We ran DFT (r2SCAN) on the B-O pair (B(Si)–O(i)) in beta-silicon nitride (charge -1, atom: N with 1 O at 1.52 Å, 1 B at 1.65 Å and 2 Si at 1.79 to 1.87 Å, 1.5 Å from the defect) and found that its ground-state partial charge on nitrogen from Bader analysis is -1.47 e and its Bader charge difference Δq of N (defective minus pristine crystal) is 0.84 e.